{"compound": "SnGaInZnN4", "space_group": "Pm", "method": "LDA+U", "mixing energy relative to ZnGa2SnN4 and ZnIn2SnN4 in the Pmm2 structure [meV atom⁻¹]": 5.649}